With r2SCAN+rVV10, we obtain for C24H22N4O6 (space group P-1, triclinic) an elastic constant (C44) of 23.4 GPa, an elastic constant (C55) of 8.3 GPa, an elastic constant (C66) of 6.7 GPa, an elastic constant (C14) of 2.2 GPa, an elastic constant (C15) of 1.6 GPa and an elastic constant (C16) of -0.4 GPa.

Calculations on the yttrium tin antimonide Y2SnSb (space group Cmcm, orthorhombic) with r2SCAN+rVV10 yield an elastic constant (C11) of 116 GPa, an elastic constant (C12) of 28.1 GPa, an elastic constant (C13) of 67.9 GPa, an elastic constant (C22) of 148 GPa, an elastic constant (C23) of 17.3 GPa and an elastic constant (C33) of 115 GPa.

Calculations on C8H10Cd2N4O10S (space group P-1, triclinic) with r2SCAN+rVV10 yield an elastic constant (C11) of 59.1 GPa, an elastic constant (C12) of 8.9 GPa, an elastic constant (C13) of 13.6 GPa, an elastic constant (C22) of 31.3 GPa, an elastic constant (C23) of 19.9 GPa and an elastic constant (C33) of 65.3 GPa.

Calculations on ordered Cd0.25Zn0.75Se (space group Amm2, orthorhombic) with r2SCAN+rVV10 yield an elastic constant (C44) of 33.6 GPa, an elastic constant (C55) of 32.7 GPa and an elastic constant (C66) of 14.5 GPa.

With r2SCAN, we obtain for Ir2PdAl3 intermetallic (space group P4/mmm, tetragonal) an elastic constant (C11) of 409 GPa, an elastic constant (C12) of 105 GPa, an elastic constant (C13) of 168 GPa, an elastic constant (C33) of 263 GPa, an elastic constant (C44) of 118 GPa and an elastic constant (C66) of 113 GPa.

With r2SCAN, we obtain for Ti3PdAl2 (space group Cmmm) an elastic constant (C11) of 161 GPa, an elastic constant (C12) of 120 GPa, an elastic constant (C13) of 104 GPa, an elastic constant (C22) of 169 GPa, an elastic constant (C23) of 92.7 GPa and an elastic constant (C33) of 198 GPa.

Calculations on Zr4NS5 (space group C2/m, monoclinic) with r2SCAN yield an elastic constant (C11) of 190 GPa, an elastic constant (C12) of 33.8 GPa, an elastic constant (C13) of 26.6 GPa, an elastic constant (C22) of 202 GPa, an elastic constant (C23) of 49.9 GPa and an elastic constant (C33) of 143 GPa.

With r2SCAN+rVV10, we obtain for CuN2H6Br (space group C2/c, monoclinic) an elastic constant (C46) of -0.8 GPa.

With r2SCAN, we obtain for the calcium platinum gallium germanide Ca2Pt2Ga3Ge (space group Cm, monoclinic) an elastic constant (C46) of 0.6 GPa.

Calculations on the hafnium iron phosphide Hf4FeP (space group P4/mcc, tetragonal) with r2SCAN yield an elastic constant (C11) of 218 GPa, an elastic constant (C12) of 115 GPa, an elastic constant (C13) of 95.8 GPa, an elastic constant (C33) of 194 GPa, an elastic constant (C44) of 65.3 GPa and an elastic constant (C66) of 48.2 GPa.

With r2SCAN, we obtain for the yttrium scandium selenide YSc3Se6 (space group P21/m, monoclinic) an elastic constant (C11) of 73.1 GPa, an elastic constant (C12) of 31.2 GPa, an elastic constant (C13) of 44.1 GPa, an elastic constant (C22) of 127 GPa, an elastic constant (C23) of 43.9 GPa and an elastic constant (C33) of 123 GPa.

With r2SCAN, we obtain for TaNb2Mo2 intermetallic (space group Cmcm, orthorhombic) an elastic constant (C44) of 103 GPa, an elastic constant (C55) of 30.9 GPa and an elastic constant (C66) of 52.3 GPa.

With r2SCAN, we obtain for Ti3Ni2Au3 intermetallic (space group P-62m, hexagonal) an elastic constant (C11) of 277 GPa, an elastic constant (C12) of 136 GPa, an elastic constant (C13) of 120 GPa, an elastic constant (C33) of 210 GPa and an elastic constant (C44) of 54.8 GPa.

With r2SCAN, we obtain for the magnesium palladium antimonide MgPd4Sb (space group Cmmm, orthorhombic) an elastic constant (C44) of 64.7 GPa, an elastic constant (C55) of 1.7 GPa and an elastic constant (C66) of 67.4 GPa.

Calculations on Mg2Co3O8 (space group P-1) with r2SCAN+U yield an elastic constant (C45) of 0.8 GPa, an elastic constant (C46) of -12.7 GPa and an elastic constant (C56) of -1.0 GPa.

With r2SCAN, we obtain for CuAgIn intermetallic (space group Ima2, orthorhombic) an elastic constant (C11) of 146 GPa, an elastic constant (C12) of 76.6 GPa, an elastic constant (C13) of 58.4 GPa, an elastic constant (C22) of 126 GPa, an elastic constant (C23) of 75.9 GPa and an elastic constant (C33) of 144 GPa.

With r2SCAN, we obtain for VFeAl12 intermetallic (space group Amm2, orthorhombic) an elastic constant (C44) of 76.3 GPa, an elastic constant (C55) of 71.9 GPa and an elastic constant (C66) of 55.5 GPa.

Calculations on Ba4Pd3 (space group R-3m) with r2SCAN yield an elastic constant (C11) of 44.1 GPa, an elastic constant (C12) of 20.9 GPa, an elastic constant (C13) of 24.2 GPa, an elastic constant (C33) of 38.2 GPa, an elastic constant (C44) of 16.6 GPa and an elastic constant (C14) of 7.0 GPa.

With r2SCAN, we obtain for SrZr(PO4)2 (space group C2/m) an elastic constant (C46) of -16.7 GPa.

Calculations on Zr2ZnSi (space group P21/m) with r2SCAN yield an elastic constant (C11) of 269 GPa, an elastic constant (C12) of 64.0 GPa, an elastic constant (C13) of 76.7 GPa, an elastic constant (C22) of 231 GPa, an elastic constant (C23) of 101 GPa and an elastic constant (C33) of 198 GPa.

With r2SCAN, we obtain for CrB2 (space group P63/mmc) an elastic constant (C11) of 615 GPa, an elastic constant (C12) of 120 GPa, an elastic constant (C13) of 104 GPa, an elastic constant (C33) of 685 GPa and an elastic constant (C44) of 242 GPa.

With r2SCAN+rVV10, we obtain for C12H14AgN3O3S (space group Pc, monoclinic) an elastic constant (C11) of 37.2 GPa, an elastic constant (C12) of 13.2 GPa, an elastic constant (C13) of 27.0 GPa, an elastic constant (C22) of 32.3 GPa, an elastic constant (C23) of 13.9 GPa and an elastic constant (C33) of 34.9 GPa.

Calculations on the cesium tungsten chloride CsW3Cl9 (space group P-3, trigonal) with r2SCAN+U+rVV10 yield an elastic constant (C11) of 32.9 GPa, an elastic constant (C12) of 9.5 GPa, an elastic constant (C13) of 8.3 GPa, an elastic constant (C33) of 37.4 GPa, an elastic constant (C44) of 10.6 GPa and an elastic constant (C14) of 0.6 GPa.

Calculations on NiPt4Zn5 intermetallic (space group P4/mmm, tetragonal) with r2SCAN yield an elastic constant (C11) of 313 GPa, an elastic constant (C12) of 110 GPa, an elastic constant (C13) of 167 GPa, an elastic constant (C33) of 219 GPa, an elastic constant (C44) of 90.7 GPa and an elastic constant (C66) of 68.4 GPa.